First-principles data

Q: What does RPBE ΔSCF on r2SCAN+rVV10 geometries give for a surface Ti atom (bonded to 5 N, and to F of the adsorbate; 0.1 Å above the adsorbate-free surface's top heavy atom) beside reacted HF (split into F (on Ti) and H (on Ti)) on clean TiN(100) (θ = 0.86 nm⁻²) (remark: its lab check passed, but had no case like this; its calibration, in a metal, may not carry over; other products may be lower)?
A: The core-level Ti 2p3/2 binding energy (from the Fermi level, calibrated to one measured line) is 455.58 eV.

Q: What does PBEsol ΔSCF on r2SCAN+rVV10 geometries give for a surface Ti atom (bonded to 8 Si, and to O of the adsorbate; level with the adsorbate-free surface's top heavy atom; one of 2 alike) beside intact adsorbed hexafluoroacetylacetone (enol) on clean C54 TiSi₂(001) surface (θ = 0.64 nm⁻²) (remark: its lab check passed, but had no case like this; the thin slab distorts; the surface is metastable, as it has a lower form; its calibration, in a metal, may not carry over)?
A: The core-level Ti 2p3/2 binding energy (from the Fermi level, calibrated to one measured line) is 453.94 eV.